DFT results

crystal, case, theory, remark, result
a free-standing (101) film of 6 cation layers cut from tetragonal (P42/nmc) HfO2, "indexed on a 3.6 × 3.6 × 5.2 Å cell, with 2 H2O taken up on each face, doped with 1 La for Hf and 1 interstitial H per 45 Å² cell, dopants in the middle layers", r²SCAN on r²SCAN+rVV10 geometries, not checked against measurements, "E_sol vs. La2O3 (hexagonal, consumed), H2O (consumed) and HfO2 (monoclinic, released) -0.052 eV per La"
freestanding (110)-oriented rutile TiO2 (P42/mnm) film 6 cation layers thick, "2×1 supercell, non-passivated, 1 La_Ti and 1 F_O in each 38 Å² cell, dopants placed in the second cation layer", one-shot HSE06 on r²SCAN+rVV10 orbitals and geometries, not checked against measurements, solution energy (taking up hexagonal La2O3 and HF and giving off rutile TiO2 and H2O) 0.735 eV per La